formula, space group, system, functional, remark, substitution energy [eV]
Ti3Ta2NbRu6, "P-3m1, no. 164", "zirconium substitutional on tantalum (Zr_Ta), 1 in every 8 substituted", r²SCAN, -, -0.59
Ga4Al2P3Sb3, "P3m1, no. 156", "indium substitutional on gallium (In_Ga) (site 4 of 4), 1 in every 12 substituted", MACE-MPA-0+D3(BJ) (machine-learned potential), -, 0.11
FeIr3, "P4/mmm, no. 123", "yttrium substitutional on iridium (Y_Ir) (site 2 of 2), 1 in every 24 substituted", r²SCAN, doubtful: it includes the strain energy of another functional's geometry, 0.06
TaMoN, "P4/nmm, no. 129", "lutetium substitutional on tantalum (Lu_Ta), 1 in every 8 substituted", r²SCAN, -, -1.16